Calculations on the reaction [C6H5S]* + Ru(EtCp)2 → EtCp* + [C6H5S]Ru(EtCp) (Ru(EtCp)2 = bis(ethylcyclopentadienyl)ruthenium) at a full inhibitor layer of benzenethiol (bound by PhSH → C6H5S* + ½ H2; 2.8 per nm²), less one molecule per cell, on clean TiN(100) (10 Pa gas pressure, 1.78 nm² cell) with transition-state theory on optB88-vdW//r2SCAN+rVV10 (remark: not checked against measurements; a lower path may exist; from a constrained structure, not a true saddle; with estimated vibrations) yield a log10 of the reaction probability per collision (250 °C) of -28.0. With transition-state theory on rev-vdW-DF2//r2SCAN+rVV10, we obtain for the reaction Mo(PhEt)2 → C16H19Mo* + H* (by C-H scission; Mo(PhEt)2 = bis(ethylbenzene)molybdenum) at a full inhibitor layer of 3-hexyne (bound by hexyne → C6H9* + ½ H2; 3.4 per nm²), less one molecule per cell, on bare W(110) (1.48 nm² cell, gas at 10 Pa) (remark: not checked against measurements; a structure isn't fully relaxed; with estimated vibrations) a log10 of the reaction probability per collision (250 °C) of -3.8.